First-principles data

We ran DFT (r2SCAN) on a (101)-oriented Fe2SrAs2 surface (I4/mmm) (3.8 Å thick) (remark: doubtful: it includes the strain energy of another functional's geometry) and found that its surface energy σ is 1.23 J/m2.
We ran DFT (PBEsol) on an indium dopant on a cadmium site in CdSr (Pm-3m) (dopant: In, 12.5%) and found that its lattice constant a is 3.980 angstrom, its average distance from the dopant site to its 8 nearest neighbors is 3.445 angstrom and its relative change in volume per atom is 0.101 %.
As measured, bulk CrAs (MnP type, Pnma) has a band gap of 0 eV (a metal, no gap). We ran DFT (PBEsol) on a (100)-oriented MnP-type CrAs surface (11.2 Å thick) and found that its calculated band gap is 0.00 eV.
We ran DFT (PBEsol) on L10 MnIr (P4/mmm) and found that its density of states within about 0.4 eV of the Fermi energy is 1.057 states/eV per atom and its maximum site-projected spin moment is 2.327 μB.
When Ga2Al2ZnCdO8 (Imm2) is calculated with DFT (PBEsol), the mixing enthalpy with respect to F-43m CdZnGa4O8 and F-43m CdZnAl4O8 is 4.978 meV per atom.
When AuPdPt2 (Pmm2) is calculated with revPBE (remark: doubtful: the average over energy may be far from the value at the Fermi level itself, and can even change the other way), the density of states within about 0.4 eV of the Fermi energy is 1.193 states/eV per atom.
When the neutral arsenic vacancy (site 2 of 3) in ordered AlP0.5As0.5 (P3m1) (48-atom host supercell, chemical potentials taken from the elemental phases) is calculated with MACE-MPA-0 (machine-learned potential), the energy of formation is 3.28 eV.
We ran DFT (r2SCAN) on RuBiO3 (R3c) (remark: doubtful) and found that its density of states within about 0.4 eV of the Fermi energy is 0.603 states/eV per atom.
When a nitrogen dopant on a carbon site (site 1 of 2) in 4H-SiC (dopant: N, 6.25%) is calculated with DFT (PBEsol), the lattice constant a is 3.078 angstrom, the length of lattice vector c is 10.04 angstrom, the average distance from the dopant site to its 4 nearest neighbors is 1.915 angstrom and the relative change in volume per atom is -0.566 %.
When a (110)-oriented antifluorite K2O surface (4.5 Å thick) is calculated with MACE-MPA-0 (machine-learned potential), the surface energy σ is 0.25 J/m2.
We ran PBE+D3 on a (10-10)-oriented AlCd surface (R-3m) (4.3 Å thick) (remark: doubtful) and found that its density of states within about 0.2 eV of the Fermi energy is 0.454 states/eV per atom.
We ran DFT (PBEsol) on a (001) film of SnBa2O4 (about 13 Å thick, with lead in place of the outermost barium) and found that its calculated direct band gap is 2.857 eV.
When In5AlAs6 (Cm) is calculated with PET-OMAD-S (machine-learned potential), the lowest optical phonon frequency at Γ (imaginary shown as negative) is 41.33 cm-1.
When a (100)-oriented AuCoSi2 surface (Pmn21) (7.0 Å thick) is calculated with DFT (LDA), the calculated band gap is 0.00 eV.
When the neutral platinum vacancy (site 1 of 3) in PdPt3Si4 (Pm) (32-atom host supercell, chemical potentials taken from the elemental phases) is calculated with DFT (PBEsol), the energy of formation is 1.94 eV.
We ran DFT (r2SCAN) on a cobalt dopant on a ruthenium site in RuS2 (Pnnm) (site fraction 1/8) and found that its lattice constant a is 4.567 angstrom, its unit cell dimension b is 5.619 angstrom, its length of lattice vector c is 3.573 angstrom, its average distance from the dopant site to its 6 nearest neighbors is 2.333 angstrom and its relative change in volume per atom is -0.610 %.
We ran SCAN on a neutral Hf-on-Ta antisite in HfTaC2 (P4/mmm) (32-atom cell, from the pure elements) (remark: doubtful: it includes the strain energy of another functional's geometry) and found that its energy of formation is -1.16 eV.
We ran DFT (PBE) on a tin dopant on an arsenic site (next to 4 Ga) in AlGa2PAs2 (P3m1) (site fraction 1/8) and found that its energy of substitution is 1.60 eV.
When a neutral tellurium self-interstitial in Bi2MnSe2Te2 (P1) (28-site supercell) is calculated with rVV10, the maximum atomic displacement in the host lattice is 3.413 angstrom.
We ran MACE-MPA-0 (machine-learned potential) on the neutral molybdenum vacancy in Mo2WSi6 (C222) (36-atom host supercell, chemical potentials taken from the elemental phases) and found that its energy of formation is 2.86 eV.
We ran DFT (PBEsol) on PtGeO3 (Cc) and found that its formation energy from the elements is -0.82 eV atom⁻¹.
We ran DFT (r2SCAN) on a (110)-oriented L10 PdNi surface (7.5 Å thick) and found that its calculated band gap is 0.00 eV.
We ran DFT (PBE) on ScInN2 (P3m1) (remark: doubtful) and found that its reciprocal of the direction-averaged inverse hole effective mass is 0.553 m_e.
In experiments on SiO2 (amorphous), the mean surface energy is 0.259 J/m² (296 K, surface enthalpy, dried precipitated silica gel, heat of solution calorimetry). When the (110) face of stishovite (SiO2) (14.8 Å thick) is calculated with rVV10 (remark: doubtful: it includes the strain energy of another functional's geometry), the surface energy σ is 1.46 J/m2.